DFT results

| Compound | System | Theory | Remark | Core-level Si 2p3/2 binding energy (from the vacuum level of the adsorbate-free surface, calibrated to one measured line) [eV] | Core-level Si 2p3/2 binding-energy shift (relative to the substrate's own line) [eV] |
|---|---|---|---|---|---|
| bare Si(111), with adatoms and rest atoms (2×2) | surface Si atom (bonded to 3 Si, and to C of the adsorbate; 0.1 Å above the adsorbate-free surface's top heavy atom) beside reacted CO (inserted into a surface Si-Si bond), adsorption density 0.65 nm⁻² | PBEsol ΔSCF on r2SCAN+rVV10 geometries | the real surface's full reconstruction is left out; other products may be lower | 104.65 | 0.42 |